{"compound": "Hg4Mg2Se5Te", "space_group": "Cm, monoclinic", "method": "LDA", "remark": "doubtful: it includes the strain energy of another functional's geometry", "energy relative to the composition-weighted average of MgHg2Te3 and MgHg2Se3 in their Imm2 forms [meV per atom]": 14.22}